{"compound": "Mg₆B₁₄O₂₆(SO₄)", "space_group": "R3", "method": "HSE06 hybrid DFT", "calculated band-gap energy [eV]": 6.4}
{"compound": "KTa₂Mo₂Si₈N₁₆", "space_group": "Amm2", "system": "(100) face", "method": "RPBE", "*H₂O adsorption energy ΔE from RPBE [eV]": -0.75}
{"compound": "Mg₅Zn₁₄ScO(OH)₂₀F₁₉", "space_group": "P1", "system": "(001) face", "method": "r2SCAN meta-GGA", "surface energy γ [J/m²]": 0.7}
{"compound": "BaSrC₃", "space_group": "Cm", "system": "temperature: 300, carriers: electrons, doping: 19", "method": "phonons at Γ and the response to a field (r²SCAN+rVV10)", "static dielectric constant used in AMSET": 21.0, "effective phonon energy for polar optical scattering [meV]": 41}
{"compound": "MnTi₂O₆", "space_group": "Pbcn", "method": "r²SCAN+U", "shear modulus of elasticity [GPa]": 112, "modulus of elasticity [GPa]": 289}
{"compound": "TaBO₄", "space_group": "I4₁/amd", "method": "r2SCAN meta-GGA", "EST(h⁺) [eV]": 0.09, "hole polaron level above the VBM [eV]": 0.91}
{"compound": "orthorhombic La₂CuO₄", "system": "oxygen interstitial", "method": "r2SCAN meta-GGA", "binding energy (BE) of one additional O atom [eV]": -0.22, "relaxation volume of one O interstitial [Å³]": 4.5, "M_tot(host cell + one O atom) − M_tot(host cell) [μ_B]": 0.00}
{"compound": "YBiTe", "space_group": "P4/nmm", "system": "hydrogen interstitial", "method": "r2SCAN meta-GGA", "relaxation volume of one H interstitial [Å³]": 6.3, "M_tot(host cell + one H atom) − M_tot(host cell) [μ_B]": 0.00}
{"compound": "MnSi₂", "space_group": "P4/mmm", "method": "r2SCAN meta-GGA", "volume [A^3/atom]": 13}
{"compound": "Na2GeSe3", "space_group": "P21/c", "method": "perturbation theory for the dielectric response (r²SCAN)", "high-frequency relative permittivity used in polaron modelling": 4.88}
{"compound": "Rb₂CeS₃", "space_group": "C2/m", "system": "(131) face", "method": "r²SCAN+rVV10", "surface energy γ [J/m²]": 0.4}
{"compound": "CsZr₄Ga₂Sn₂", "space_group": "Cmmm", "method": "r2SCAN meta-GGA", "volume [A^3/atom]": 26}
{"compound": "Mg₅SeS₄", "space_group": "I4/mmm", "method": "HSE06+D3", "ΔEf [eV/atom]": -1.7}
{"compound": "ZnFeCr₄O₈", "space_group": "F4̄3m", "system": "(110) face", "method": "RPBE", "energy of oxygen adsorption with the revised Perdew–Burke–Ernzerhof (RPBE) functional [eV]": 0.72, "*CO adsorption energy ΔE from RPBE [eV]": -1.29, "E_ads(O) − E_ads(CO) (RPBE) [eV]": 2.01}
{"compound": "rutile MgF₂", "system": "(110) face", "method": "r2SCAN meta-GGA", "surface energy γ [J/m²]": 0.8}
{"compound": "vysotskite (PdS)", "space_group": "P42/m", "system": "(110) surface", "method": "r2SCAN meta-GGA", "surface energy γ [J/m²]": 1.0}
{"compound": "RbZr₂Au₃Ga₃", "space_group": "P6̄m2", "method": "r²SCAN+rVV10", "volume [A^3/atom]": 22}
{"compound": "Mg₃WO₆", "space_group": "R3", "method": "r2SCAN meta-GGA", "volume [A^3/atom]": 10}
{"compound": "Al₃₅O₃N₃₃", "space_group": "P3m1", "method": "r2SCAN meta-GGA", "density ρ [g/cm3]": 3.23, "energy above the convex hull of competing phases [meV atom⁻¹]": 21, "cohesive energy of the solid [eV/atom]": 5.84}
{"compound": "ScTiNiSi₂", "space_group": "C2/m", "system": "(201̄) face, NM calculation", "method": "r2SCAN meta-GGA", "work function Φ [eV]": 3.3}
{"compound": "CdZnPBr", "space_group": "I2₁2₁2₁", "method": "r2SCAN meta-GGA", "ΔEf [eV/atom]": -0.5}
{"compound": "VFe₃B₄", "space_group": "P2₁/m", "method": "r2SCAN meta-GGA", "ΔEf [eV/atom]": -0.4}
{"compound": "Zn₈TlAl₇As₈S₈", "space_group": "R3m", "system": "(011̄5) face", "method": "r2SCAN meta-GGA", "remark": "may be polar", "surface energy γ [J/m²]": 0.8}
{"compound": "KTa₄Re₂Sb₄", "space_group": "P4/mmm", "method": "r²SCAN+rVV10", "net magnetization [μB per atom]": 0.0}